Simulation summary

compound & space group & system & functional & remark & result \\
\hline
rhombohedral Al$_{4}$C$_{3}$ & - & neutral carbon monovacancy (5-fold site), Al-rich chemical potentials, 49 atoms per supercell, biaxial ε$_{∥}$ = +1.5% in (0001) & WC & doubtful: it includes the strain energy of another functional's geometry & defect formation enthalpy ΔH$_{f}$ 2.64 eV \\
Sn$_{3}$Ge$_{5}$S$_{3}$Se$_{5}$ & Pm, no. 6 & two-dimensional structure, 1L nanosheet & DFT-r2SCAN & - & computed bandgap energy 1.02 eV \\